C3 Hf4 N1 (Pm$\bar{3}$m); DFT (r2SCAN); bulk modulus: 257 GPa